DFT results

When N on O's site in amorphous InGaZnO4 of low density (4.75 g/cm³) (at an O site originally bonded to Ga at 1.86 Å, Ga at 1.89 Å, In at 2.23 Å, Fermi level at the conduction band minimum, against ½N2 and ½O2) is calculated with HISS (remark: a learned potential made the glass; not checked against measurements, and a related check on crystals missed; one site in one model), the energy required to form the defect in charge state -1 is 3.31 eV.
We ran optB88-vdW//r2SCAN+rVV10 on bis(ethylcyclopentadienyl)ruthenium adsorbed on a full inhibitor layer of butyltrihydroxysilane (bound by Si(nBu)(OH)3 + H* → SiC4H11O2* + H2O; 2.8 per nm²) on a-SiO2 slab with 4.1 surface OH per nm² (1.45 nm² supercell) (remark: not checked against measurements; one patch of a glass that a learned potential made; the slab has a lower form) and found that its energy change on adsorption of the intact molecule (negative if bound) is -1.21 eV.